Simulation summary

* nickeline (nickel monoarsenide) (space group P6₃/mmc), at 2 GPa: PBEsol (remark: without LO-TO splitting) highest Γ-point phonon frequency 305 1/cm
* AlBNAs (space group R3m), -2% uniaxial strain along [0001]: PBEsol polycrystalline shear wave velocity 4.919 km s⁻¹, ΘD (elastic) 705.6 K
* AlMoNbTi (space group F4̄3m): r2SCAN atomic volume 16.3 A^3/atom
* calcium dichloride (CaCl₂) (space group Fm3̄m): PBEsol (remark: without LO-TO splitting) highest Γ-point phonon frequency 194 1/cm
* L12 Pd₃Ti: EAM (force field) (remark: without LO-TO splitting) highest Γ-point phonon frequency 249 1/cm
* trigonal trimagnesium diantimonide, +2% uniaxial strain along [11-20]: r2SCAN mean lateral strain ε_lat -0.597 %
* C₃Si₂Ti (space group I4̄m2), +3% biaxial strain in the (001) plane: PBEsol strain along the (001) plane normal -2.706 %
* D022 titanium trialuminide (space group I4/mmm), +1.5% biaxial strain in the (001) plane: r2SCAN (remark: without LO-TO splitting) highest Γ-point phonon frequency 340 1/cm
* InN₃Y₂ (space group P3̄m1): PET-OMat-S (machine-learned potential) ΔEf -1.12 eV atom⁻¹
* zincblende boron monophosphide, at 6 GPa: TPSS CBM effective mass 0.31 m₀; vs lab value: BP (zincblende, F-43m) at ambient pressure: electron mass = 0.67 m_e (300 K)
* ordered Ga₀.₅In₀.₅N (space group I4̄2d): PBEsol CBM effective mass 0.05 m₀
* MoTa (space group Cmmm): PBEsol electrical resistivity at 300 K 5.6 micro-ohm cm